Computed values

When ordered W0.75Mo0.25SO in Pm is calculated with HSE06+D3(BJ), the calculated band gap is 1.3 eV. When Ga5P4Sb in Imm2 (+1% biaxial strain in the (100) plane, other dimensions held) is calculated with PBEsol+D3, the calculated band gap is 0.6 eV. We ran HSE06 on NaLi2TlI4 in Cmmm and found that its calculated band gap is 3.7 eV. When Na3Hg2In3Te8 in P-4 (pressurized to 1.5 GPa) is calculated with HSE06, the calculated band gap is 1.4 eV. We ran TM on hcp In and found that its calculated band gap is 0.0 eV. In the lab, In (I4/mmm) shows a band gap of 0 eV (a metal, no gap). When Ruddlesden-Popper Ba2SnO4 (-0.5% uniaxial deformation along [001]) is calculated with DD-RSH-CAM, the calculated band gap is 5.6 eV. We ran HSE06 on CaAuF5 in P-1 (+1% biaxial strain parallel to (001), zero out-of-plane strain) and found that its calculated band gap is 4.5 eV. We ran r²SCAN on LaNi3Cu2 in Cmmm and found that its calculated band gap is 0.0 eV. Experiment gives LaNi3Cu2 (Haucke compound, P6/mmm) a band gap of 0 eV (a metal, no gap). When CsBrI2 in R-3m is calculated with GW (G0W0@r2SCAN), the calculated band gap is 3.6 eV. We ran LDA on ScInS2 in R-3m (-1% isotropic strain within the (0001) plane) and found that its calculated band gap is 0.3 eV. We ran LDA on Mg4Hg2Te3S3 in P1 and found that its calculated band gap is 1.1 eV. We ran SCAN on BaCu2HfSe4 in I222 and found that its calculated band gap is 1.5 eV. When MoRh in P21/m (on the lattice of TaRh) is calculated with WC, the calculated band gap is 0.0 eV. Measurements on unstrained MoRh (phase not stated) find a band gap of 0 eV (a metal, no gap). We ran LDA on ZrVI6 in P-31m (pressurized to 4 GPa) (remark: not the ground state) and found that its calculated band gap is 0.0 eV. We ran HSE06 on CaVMnP2 in I-4m2 (remark: doubtful) and found that its calculated band gap is 0.0 eV. We ran PBEsol on TaHfWMo in F-43m and found that its calculated band gap is 0.0 eV.